Calculated properties

| compound | system | theory | remark | result |
|---|---|---|---|---|
| oxidation of the Si–H bond in the SiGe cluster model SiH(GeH$_3$)$_2$–H by H$_2$SO$_5$ in aqueous solution | 1 mol dm⁻³ preassociated etchant, 3 further water molecules treated explicitly, oxidation in one elementary step | LC-ωPBE-D3(BJ)/SMD//B3LYP-D4 | this method missed its lab check; the change with temperature is unreliable; B3LYP-D4 and ωB97M-V disagree, so the saddle may be misplaced | log10 of the per-bond transition state theory rate in s⁻¹ at 80 °C with 1 M preformed etchant complex -11.0; log10 of the per-bond transition state theory rate in s⁻¹ at 130 °C with 1 M preformed etchant complex -9.1 |
| the aqueous cleavage of the Si-Si bond of Si(OH)2-Si on an edge of a ten-atom cage cut from silicon and capped with H, as on a (100) face (a cluster model of silicon) by NH2O⁻ | 3 further explicit waters, etchant at 1 mol/L, associative path | LC-ωPBE-D3(BJ)/SMD//B3LYP-D4 | this method missed its lab check; the change with temperature is unreliable | log10 of the pseudo-first-order Eyring rate constant per bond in s⁻¹ at 80 °C and 1 mol/L etchant 5.5 |